First-principles data

## Zr3PbBa2O9 (space group P4/mmm, no. 123)
DFT (LDA) results
remark: doubtful: it includes the strain energy of another functional's geometry
formation energy: -3.4 eV/atom

## Ga2B2N3As (space group Pmm2)
PET-OMat-S (machine-learned potential) results
volume: 12 Å³/atom

## Ga2PAs (space group Cm, no. 8), -2% biaxial strain in the (100) plane
MACE-MPA-0 (machine-learned potential) results
volume: 22 Å³/atom

## ZrN (space group Fm-3m), on the lattice of NbN
DFT-PBE results
remark: doubtful
density of states at the Fermi level: 0.303 states/eV per atom
mean Fermi velocity: 11.03 10⁵ m/s

## V3TaO8 (space group Amm2, no. 38)
DFT-PBEsol results
density of states within about 0.4 eV of the Fermi level: 0.404 states/eV per atom
spin polarisation near the Fermi level: 79.53 %
largest spin moment on one atom: 1.616 μB

## NbTaAsP (space group Imm2, no. 44), +0.5% biaxial strain in the (100) plane
DFT-PBE results
mean Fermi velocity: 3.482 10⁵ m/s
energy relative to the unstrained cell: 0.694 meV/atom
mean in-plane stress, positive in tension: 1.476 GPa

## TaSiC2 (space group P63mc, no. 186)
DFT (r2SCAN) results
density of states within about 0.2 eV of the Fermi level: 0.345 states/eV per atom

## MnB4 (space group Immm), no spin
DFT (LDA) results
density of states within about 0.4 eV of the Fermi level: 0.296 states/eV per atom
energy relative to the ferromagnetic start: 17.50 meV per Mn atom